Calculated properties

At the r²SCAN level, Ba3SrH4N4 (space group Imm2, orthorhombic) shows a cell volume per atom of 17 Å³ per atom.